Simulation summary

We ran GGA-PBEsol on the mercury lead sulfide HgPb3S4 (space group P-43m) and found that its theoretical energy gap is 0.00 eV.
When the calcium silver gold phosphide Ca4Ag3AuP4 (space group Imm2) is calculated with HSE, the formation energy referenced to the P63/mmc phases of CaAuP and CaAgP is 2.680 meV per atom.
We ran r²SCAN on ordered Si0.5Ge0.25Sn0.25 (space group P3m1) (-3% biaxial strain in the (10-10) plane) and found that its electronic DOS in a window of about ±0.2 eV centered on the Fermi energy is 0.109 states/eV per atom, its strain energy E_s is 23.77 meV per atom and its average in-plane stress (tensile positive) is -5.338 GPa.
We ran revTPSS on β-molybdenum monoboride (space group Cmcm) (+1.6% biaxial strain in the (001) plane) and found that its electronic DOS in a window of about ±0.2 eV centered on the Fermi energy is 0.489 states/eV per atom and its ⟨v_F⟩ is 5.613 10⁵ m/s.
We ran PET-OMAD-S+D3(BJ) (machine-learned potential) on AlGa2NP2 (space group Imm2) and found that its formation energy is -0.46 eV per atom.
We ran GGA-PBEsol on TiNbTaN3 (space group Cm) and found that its average of the 6 shortest interatomic distances from the Ta site is 2.184 angstrom.
When ScYLi2Se2S2 (space group P2/m) is calculated with GGA-PBEsol (remark: doubtful), the electron band mass is 0.46 m_0.
We ran GFN1-xTB (tight binding) on the titanium sulfide Ti2S (space group P63/mmc) (remark: without LO-TO splitting) and found that its highest-frequency Γ mode without LO–TO splitting is 315 cm-1.
We ran rVV10 on RbTaOI3Br (space group P1) and found that its hole effective mass (harmonic mean over directions) is 0.746 m_0, its shear modulus (VRH average) is 12.94 GPa, its aggregate Young's modulus Y (VRH) is 32.07 GPa, its largest normal-mode wavenumber at the simulation cell's Brillouin-zone center is 445.5 cm-1, its formation energy referenced to the C2 phases of RbTaOBr4 and RbTaOI4 is -0.017 meV per atom and its Poisson's ratio (Hill) is 0.240.
We ran r²SCAN+D4 on Be2MgSeS2 (space group Cc) (-2.4% uniaxial strain along [001]) and found that its strain energy E_s is 3.392 meV per atom and its uniaxial stress (tension positive) is -2.495 GPa.
We ran PBEsol+SOC on Ta2FeCoNi4 intermetallic (space group Cmmm) and found that its magnetic moment is 0.29 μB/atom.
We ran GGA-PBEsol on KRhSe2 (space group R-3m) and found that its electron band mass is 0.28 m_0.
When ordered Mg0.5Zn0.5Se (space group R-3m) is calculated with SevenNet-l3i5 (machine-learned potential), the atomic volume is 20.2 A^3/atom.
We ran HISS on the bismuth copper oxide BiCuO4 (space group Cmmm) (+0.5% biaxial strain in the (001) plane) (remark: doubtful: it relaxed to a cell whose proportions differ from the given one's by over 8%; without LO-TO splitting) and found that its highest-frequency Γ mode without LO–TO splitting is 767 cm-1.
When ordered Mg0.2Hg0.8S0.6Te0.4 (space group R3m) is calculated with r²SCAN+SOC (remark: doubtful: it includes the strain energy of another functional's geometry), the formation energy is -0.37 eV per atom.
We ran LDA on triberyllium dinitride (space group P63/mmc) (+2.4% biaxial strain in the (0001) plane) and found that its strain energy E_s is 12.81 meV per atom and its average in-plane stress (tensile positive) is 13.22 GPa.
We ran GGA-PBEsol on the cesium silver lead fluoride Cs2AgPbF6 (space group Fm-3m) and found that its electronic DOS in a window of about ±0.2 eV centered on the Fermi energy is 0.149 states/eV per atom, its shear modulus (VRH average) is 15.09 GPa, its aggregate Young's modulus Y (VRH) is 41.33 GPa, its stiffness matrix element C11 is 77.45 GPa, its stiffness matrix element C12 is 40.20 GPa and its stiffness matrix element C44 is 13.11 GPa.
We ran HSE on ordered Zr0.5Ti0.5ZnSi2 (space group P4mm) and found that its atomic volume is 15.0 A^3/atom.
We ran AM05 on ordered Zr0.5Ti1.5N (space group Imma) (at 8 GPa) and found that its electronic DOS in a window of about ±0.4 eV centered on the Fermi energy is 0.512 states/eV per atom.
When Zn2HgSeTe2 (space group Imm2) (+1% uniaxial strain along [010], other dimensions held) is calculated with HSE, the average nearest-neighbor distance ⟨d_NN⟩ is 2.625 angstrom, the distance from mercury to the closest atom in its first coordination shell is 2.698 angstrom and the maximum first-shell Hg–neighbour separation r_max is 2.809 angstrom.
We ran WC on ordered Li3As0.5Sb0.5 (space group P-6m2) and found that its hole effective mass (harmonic mean over directions) is 0.403 m_0.
When Sc2HfN2 (space group Immm) is calculated with HSE, the electronic DOS in a window of about ±0.2 eV centered on the Fermi energy is 0.390 states/eV per atom.
When SnBr2 (space group C2/m) (+1.5% uniaxial strain along [100], other dimensions held) is calculated with r²SCAN+rVV10, the average nearest-neighbor distance ⟨d_NN⟩ is 2.888 angstrom, the distance from tin to the closest atom in its first coordination shell is 2.798 angstrom and the maximum first-shell Sn–neighbour separation r_max is 3.053 angstrom.
When Mg2Zn3S2Te3 (space group Imm2) is calculated with r²SCAN, the formation energy is -0.88 eV per atom.
We ran PET-OMat-S (machine-learned potential) on CrFePt2 intermetallic (space group I-4m2) and found that its shear modulus (VRH average) is 121.3 GPa, its aggregate Young's modulus Y (VRH) is 301.4 GPa, its stiffness matrix element C11 is 321.4 GPa, its stiffness matrix element C12 is 166.9 GPa, its stiffness matrix element C13 is 129.4 GPa and its stiffness matrix element C33 is 274.7 GPa.
When the barium tin vanadium oxide BaSnV2O8 (space group P-3m1) is calculated with GGA-PBEsol (remark: without LO-TO splitting), the highest-frequency Γ mode without LO–TO splitting is 971 cm-1.
We ran GGA-PBEsol on Nb2TaIr (space group P42/mmc) and found that its formation energy is -0.45 eV per atom.
When Al2GaB2N5 (space group R3m) is calculated with GGA-PBEsol, the B_0 is 236 GPa.
We ran HSE on Ca2Sr6N4Se (space group R3m) (+1.6% biaxial strain in the (0001) plane) and found that its atomic volume is 27.3 A^3/atom.
We ran PET-OMAD-S (machine-learned potential) on Al2In2N3P (space group Pmm2) and found that its atomic volume is 14.8 A^3/atom.
When PtN2 (space group Pa-3) (-1.5% uniaxial strain along [001]) is calculated with GGA-PBEsol, the atomic volume is 9.1 A^3/atom.
We ran rMS-RPBEl on the barium iridium oxide Ba2IrO4 (space group I4/mmm) and found that its atomic volume is 15.7 A^3/atom.